Crystal	Space group	System	Functional	Remark	Result
wurtzite beryllium monoxide	#186	substitutional Ge impurity at the Be site	HSE06	-	distance from the Ge atom to its nearest neighbour, O (charge +2) 1.74 Å; displacement of the Ge atom from the lattice site (charge +2) 0.03 Å; distance from the Ge atom to its nearest neighbour, O (charge 0) 1.98 Å; displacement of the Ge atom from the lattice site (charge 0) 0.06 Å; distance from the Ge atom to its nearest neighbour, O (charge -1) 2.01 Å; displacement of the Ge atom from the lattice site (charge -1) 0.29 Å
B-ditantalum pentoxide	-	substitutional Ge impurity at the Ta site	DD-RSH-CAM	this charge state isn't settled	distance from the Ge atom to its nearest neighbour, O (charge -3) 1.89 Å; displacement of the Ge atom from the lattice site (charge -3) 0.21 Å
HfSiO$_{4}$ (hafnium(IV) silicate)	#141	substitutional Ge impurity at the Si site	HSE06	this charge state isn't settled	distance from the Ge atom to its nearest neighbour, O (charge 0) 1.72 Å; displacement of the Ge atom from the lattice site (charge 0) 0.00 Å; distance from the Ge atom to its nearest neighbour, O (charge -2) 1.92 Å; displacement of the Ge atom from the lattice site (charge -2) 0.49 Å
tetragonal zirconium(IV) oxide	-	substitutional Ge impurity at the Zr site	HSE06	this charge state isn't settled	distance from the Ge atom to its nearest neighbour, O (charge +4) 1.80 Å; displacement of the Ge atom from the lattice site (charge +4) 0.07 Å; distance from the Ge atom to its nearest neighbour, O (charge +2) 1.79 Å; displacement of the Ge atom from the lattice site (charge +2) 0.06 Å; distance from the Ge atom to its nearest neighbour, O (charge 0) 1.79 Å; displacement of the Ge atom from the lattice site (charge 0) 0.00 Å
Si$_{2}$ON$_{2}$ (disilicon dinitride oxide)	#36	substitutional Ge impurity at the Si site	HSE06	this charge state isn't settled	distance from the Ge atom to its nearest neighbour, O (charge 0) 1.74 Å; displacement of the Ge atom from the lattice site (charge 0) 0.03 Å; distance from the Ge atom to its nearest neighbour, N (charge -2) 1.91 Å; displacement of the Ge atom from the lattice site (charge -2) 0.44 Å
tausonite (strontium titanium trioxide)	-	substitutional Ge impurity at the Sr site	r2SCAN	-	distance from the Ge atom to its nearest neighbour, O (charge +2) 1.85 Å; displacement of the Ge atom from the lattice site (charge +2) 1.18 Å; distance from the Ge atom to its nearest neighbour, O (charge 0) 2.00 Å; displacement of the Ge atom from the lattice site (charge 0) 0.76 Å
beta-gallium sesquioxide	-	substitutional Ge impurity at the Ga site, on the 4i site with 4 O neighbours at a mean 1.85 Å	DD-RSH-CAM	-	distance from the Ge atom to its nearest neighbour, O (charge +1) 1.74 Å; displacement of the Ge atom from the lattice site (charge +1) 0.00 Å
corundum (aluminum(III) oxide)	-	substitutional Ge impurity at the Al site	HSE06	-	distance from the Ge atom to its nearest neighbour, O (charge +1) 1.84 Å; displacement of the Ge atom from the lattice site (charge +1) 0.01 Å; distance from the Ge atom to its nearest neighbour, O (charge -1) 2.06 Å; displacement of the Ge atom from the lattice site (charge -1) 0.27 Å; distance from the Ge atom to its nearest neighbour, O (charge -3) 2.05 Å; displacement of the Ge atom from the lattice site (charge -3) 0.72 Å
tetragonal perovskite barium metatitanate	-	substitutional Ge impurity at the Ti site	r2SCAN	the perfect host is probably unstable at 0 K	distance from the Ge atom to its nearest neighbour, O (charge +1) 1.85 Å; displacement of the Ge atom from the lattice site (charge +1) 0.14 Å; distance from the Ge atom to its nearest neighbour, O (charge 0) 1.88 Å; displacement of the Ge atom from the lattice site (charge 0) 0.04 Å
zircon-type ZrSiO$_{4}$	-	substitutional Ge impurity at the Si site	r2SCAN	this charge state isn't settled	distance from the Ge atom to its nearest neighbour, O (charge +1) 1.72 Å; displacement of the Ge atom from the lattice site (charge +1) 0.13 Å; distance from the Ge atom to its nearest neighbour, O (charge -2) 1.92 Å; displacement of the Ge atom from the lattice site (charge -2) 0.50 Å
cubic Sc2O3	Ia-3	Ge on Sc's site, on the 8a site with 6 O neighbours at a mean 2.12 Å	DD-RSH-CAM	-	distance from the Ge atom to its nearest neighbour, O (charge +1) 1.93 Å; displacement of the Ge atom from the lattice site (charge +1) 0.00 Å; distance from the Ge atom to its nearest neighbour, O (charge -1) 2.26 Å; displacement of the Ge atom from the lattice site (charge -1) 0.01 Å
ceria (CeO2)	Fm-3m	Ge on Ce's site	DD-RSH-CAM	this charge state isn't settled	distance from the Ge atom to its nearest neighbour, O (charge 0) 1.80 Å; displacement of the Ge atom from the lattice site (charge 0) 0.00 Å; distance from the Ge atom to its nearest neighbour, O (charge -2) 2.14 Å; displacement of the Ge atom from the lattice site (charge -2) 0.44 Å
ferroelectric lithium metatantalate	#161	substitutional Ge impurity at the Li site	DD-RSH-CAM	this charge state isn't settled	distance from the Ge atom to its nearest neighbour, O (charge +3) 1.87 Å; displacement of the Ge atom from the lattice site (charge +3) 0.23 Å; distance from the Ge atom to its nearest neighbour, O (charge +1) 2.19 Å; displacement of the Ge atom from the lattice site (charge +1) 0.08 Å
ZnO (zinc monoxide)	-	substitutional Ge impurity at the Zn site	r2SCAN	-	distance from the Ge atom to its nearest neighbour, O (charge +2) 1.78 Å; displacement of the Ge atom from the lattice site (charge +2) 0.01 Å
Pb$_{2}$ZrTiO$_{6}$ (lead zirconate titanate 50/50)	#160	substitutional Ge impurity at the Zr site	r2SCAN	this charge state isn't settled	distance from the Ge atom to its nearest neighbour, O (charge -2) 1.92 Å; displacement of the Ge atom from the lattice site (charge -2) 0.29 Å
MgO	Fm-3m	Ge on Mg's site	DD-RSH-CAM	-	distance from the Ge atom to its nearest neighbour, O (charge +2) 1.91 Å; displacement of the Ge atom from the lattice site (charge +2) 0.01 Å; distance from the Ge atom to its nearest neighbour, O (charge 0) 2.22 Å; displacement of the Ge atom from the lattice site (charge 0) 0.00 Å
ordered Hf$_{0.5}$Zr$_{0.5}$O$_{2}$	#65	substitutional Ge impurity at the Zr site	DD-RSH-CAM	-	distance from the Ge atom to its nearest neighbour, O (charge -2) 2.18 Å; displacement of the Ge atom from the lattice site (charge -2) 0.05 Å